Simulation summary

O_i near the a-Al2O3/a-InGaZnO4 interface, 1.5 Å into the amorphous InGaZnO4 from interface 2, bonded to 1 In + 2 O at charge +2, bonded to 1 Al + 1 Ga + 1 In + 1 Zn at charge -2 by HSE (remark: one site in one model; shallow levels aren't counted; includes a wider rearrangement of the stack; its depth differs with its charge) -> stable charge with the Fermi level at the VBM of amorphous InGaZnO4 2 e, stable charge with the Fermi level at the CBM of amorphous InGaZnO4 -2 e